Computed values

| crystal | symmetry | functional | result |
|---|---|---|---|
| GdPd2Si2 | I4/mmm, tetragonal | r2SCAN meta-GGA | second-order elastic constant C11 211 GPa; second-order elastic constant C12 72.6 GPa; second-order elastic constant C13 117 GPa; second-order elastic constant C33 228 GPa; second-order elastic constant C44 73.1 GPa; second-order elastic constant C66 46.6 GPa |
| NaIn2PuBr6 | R3, rhombohedral | r²SCAN+rVV10 | ΔE_hull 39 meV/atom; E_coh 3.29 eV/atom; calculated density 4.74 g cm⁻³; ΔH_f (incl. SOC) -1.377 eV/atom |
| MgRh2In2 | P4/mbm | r2SCAN meta-GGA | volume-normalised absorption cross-section of a small spherical particle in water over 400–700 nm 18 μm²/μm³; volume-normalised absorption cross-section of a small spherical particle in water over 700–1350 nm 7.0 μm²/μm³ |
| Sr4Fe6O13 | Iba2 | HSE06 hybrid DFT | theoretical energy band gap 2.36 eV |